First-principles data

formula; case; functional; remark; result
cadmium telluride (001) with a Hf3Si2 overlayer; -; r2SCAN with HSE06 band edges; "this method failed a lab check: a barrier's change between two contacts on one III–V crystal; this method failed a lab check: a barrier's change between two nitrides or other such compounds on Si or Ge"; "n-type SBH 0.49 eV; p-type SBH 0.76 eV"
AuGa on SiGe(110); -; r2SCAN with HSE06 band edges; this method failed its lab check; "n-type SBH 0.88 eV; p-type SBH 0.16 eV"
tantalum diantimonide (10-1) [C2/m] on a Sr4As2O(001) [I4/mmm] substrate; -; r2SCAN+rVV10 with HSE06 band edges; this method failed a lab check: a barrier's change between two metals on one substrate; "n-type SBH 1.07 eV; p-type SBH 0.68 eV"
amorphous magnesium oxide/silicon gate stack; -; r2SCAN with hybrid band edges; "a learned potential made the glass; this method failed its lab check"; "conduction-edge offset (MgO minus Si) 1.363 eV; valence-edge offset (barrier for holes from Si into MgO) 3.18 eV"
Nb2Se3(10-1) [P21/m] on a cadmium sulfide (10-10) [P63mc] substrate; -; r2SCAN+rVV10 with HSE06 band edges; this method failed a lab check: a barrier's change between two metals on one substrate; "n-type SBH 0.76 eV; p-type SBH 1.43 eV"
rhodium(100) [Fm-3m] on an indium oxide (100) [Ia-3] substrate; -; r2SCAN+rVV10 with HSE06 band edges; this method failed a lab check: a barrier's change between two metals on one substrate; "n-type SBH 0.03 eV; p-type SBH 2.57 eV"
silicon(100) with a Sc5Si3 overlayer, with interfacial Ge; -; r2SCAN with HSE06 band edges; this method failed its lab check; "n-type SBH 0.19 eV; p-type SBH 0.93 eV"
niobium diselenide (0001) [P63/mmc] on a CdZnTe2(112) [P-4m2] [zincblende (110)] substrate; -; r2SCAN+rVV10 with HSE06 band edges; this method failed a lab check: a barrier's change between two metals on one substrate; "n-type SBH 1.51 eV; p-type SBH 0.02 eV"
iron platinum (001) [P4/mmm] on a lanthanum copper oxysulfide (001) [P4/nmm] substrate; -; r2SCAN+rVV10 with HSE06 band edges; this method failed a lab check: a barrier's change between two metals on one substrate; "n-type SBH 1.60 eV; p-type SBH 1.26 eV"
4H-SiC(000-1) with a HfZn2 overlayer; -; r2SCAN with HSE06 band edges; this method failed its lab check; "n-type SBH 1.08 eV; p-type SBH 2.06 eV"
Ti3AlC(111) [Pm-3m] on a silicon(111) [Fd-3m] substrate; -; r2SCAN+rVV10 with HSE06 band edges; this method failed a lab check: a barrier's change between two metals on one substrate; "n-type SBH 0.46 eV; p-type SBH 0.66 eV"
diamond(100) with a tantalum diboride overlayer; -; r2SCAN with HSE06 band edges; this method failed its lab check; "n-type SBH 4.19 eV; p-type SBH 1.11 eV"
Ru5Si3(010) [Pbam] on a strontium nitride iodide (0001) [R-3m] substrate; -; r2SCAN+rVV10 with HSE06 band edges; this method failed a lab check: a barrier's change between two metals on one substrate; "n-type SBH 1.09 eV; p-type SBH 1.71 eV"
amorphous Ta0.6P0.4O2.5 on GaN; -; r2SCAN with hybrid band edges; "a learned potential made the glass; this method failed a lab check: barrier for electrons"; conduction-edge offset (Ta0.6P0.4O2.5 minus GaN) 1.876 eV
interfacial bismuth impurity on silicon lattice sites, NiSi2(110) on Si(110); 1.59×10¹⁴/cm²; DFT (r2SCAN); "an idealized interface; this method failed its lab check"; "n-type SBH 0.24 eV; Schottky barrier height for holes 0.54 eV"
α-In2Se3 monolayer (tetrahedral indium down) contacted by gold(110); -; r2SCAN+rVV10 with HSE06 band edges; this method failed a lab check: a barrier's change between two contacts, against spectra; "n-type SBH 0.317 eV; p-type SBH 1.221 eV"
arsenic(0001) [R-3m] on a scandium nitride (100) [Fm-3m] substrate; -; r2SCAN+rVV10 with HSE06 band edges; this method failed a lab check: a barrier's change between two metals on one substrate; "n-type SBH 0.52 eV; p-type SBH 0.40 eV"
Cmcm Pd3S(110) on Pnma YScO3(100); -; r2SCAN+rVV10 with HSE06 band edges; this method failed a lab check: a barrier's change between two metals on one substrate; "n-type SBH 3.52 eV; p-type SBH 2.78 eV"
c-BN(110) with a VPt3 overlayer; -; r2SCAN with HSE06 band edges; this method failed its lab check; "n-type SBH 3.25 eV; p-type SBH 2.54 eV"
PdCu3(110) [Pm-3m] on a KDyS2(10-11) [R-3m] substrate; -; r2SCAN+rVV10 with HSE06 band edges; "this method failed a lab check: a barrier's change between two metals on one substrate; 4f levels left out"; "n-type SBH 1.10 eV; p-type SBH 2.06 eV"
ZrNi on 4H-SiC(000-1); -; r2SCAN with HSE06 band edges; this method failed its lab check; "n-type SBH 1.79 eV; p-type SBH 1.34 eV"
amorphous P0.8Sc0.2O2.3/indium phosphide gate stack; -; r2SCAN with hybrid band edges; "a learned potential made the glass; this method failed its lab check"; "conduction-edge offset (P0.8Sc0.2O2.3 minus InP) 4.974 eV; valence-edge offset (barrier for holes from InP into P0.8Sc0.2O2.3) 2.552 eV"
molybdenum disulfide monolayer contacted by thallium(10-10); -; r2SCAN+rVV10 with HSE06 band edges; this method failed a lab check: a barrier's change between two contacts, against spectra; "n-type SBH 0.249 eV; p-type SBH 1.829 eV"
MgAu(110) [Pm-3m] on a Zr2N2S(0001) [P63/mmc] substrate; -; r2SCAN+rVV10 with HSE06 band edges; this method failed a lab check: a barrier's change between two metals on one substrate; "n-type SBH -0.02 eV; p-type SBH 1.45 eV"